First-principles data

At the r2SCAN meta-GGA level, AgScSe2 (No. 164) shows an average LO phonon energy of 26 meV. According to r2SCAN+rVV10, Ba3S7Sn2 (No. 14) has a root-mean-square displacement of barium atoms along a at 298 K of 0.118 angstrom, an rms vibrational amplitude of Ba in the b direction at 298 K of 0.131 angstrom, a root-mean-square displacement of barium along the c axis at 298 K of 0.120 angstrom, a root-mean-square displacement of tin atoms along a at 298 K of 0.108 angstrom, an rms vibrational amplitude of Sn in the b direction at 298 K of 0.109 angstrom and a root-mean-square displacement of tin along the c axis at 298 K of 0.112 angstrom. According to r2SCAN+rVV10, C10H20CaN2O8S2 (No. 2) (remark: without LO-TO splitting) has a highest Γ-point phonon frequency of 3416 cm⁻¹. At the r2SCAN meta-GGA level, Al3Ti (No. 194) shows a superconducting gap parameter Δ of 0.11 meV, a London penetration depth λL of 52 nm, a SC coherence length (ξ) of 640 nm, a renormalized Sommerfeld coefficient γ0(1 + λep) of 7.3 mJ/(K² mol of formula units), a N(EF) for both spins of 0.54 per eV per atom and a Drude plasma energy of 4.5 eV. At the r2SCAN meta-GGA level, MoPt (Pmma) (at 600 K) (remark: metallic, and in good metals electrons carry most of the heat; by r2SCAN, their part is 41 W/(m K) at 300 K; the lattice part leaves out scattering by electrons, so may be too high) shows a κph ∥ a of 5.3 W/(m K), a κ_lat (b axis) of 13 W/(m K) and a c-axis lattice thermal conductivity of 4.1 W/(m K). According to r2SCAN+rVV10 and r2SCAN, AgGaS4Sn (No. 82) (remark: signs depend on the cell's orientation) has a piezoelectric matrix element e14 (stress-charge form) of -0.26 C/m2, a piezoelectric matrix element e15 (stress-charge form) of -0.03 C/m2, a piezoelectric matrix element e31 (stress-charge form) of 0.05 C/m2 and a piezoelectric matrix element e36 (stress-charge form) of -0.27 C/m2. According to HSE06 hybrid DFT, Zn2NiTeO6 (C2/c) has an ε∞ of 4.06, a n of 2.02, a refractive index anisotropy (Δn) of 0.074, a R (below Eg) of 0.113 and an electronic polarizability of 13.1 Å³ per formula unit. According to r2SCAN meta-GGA, Ga2GeS (No. 122) (remark: signs depend on the cell's orientation) has a piezoelectric matrix element e14 (stress-charge form) of 0.46 C/m2 and a piezoelectric matrix element e36 (stress-charge form) of 0.39 C/m2.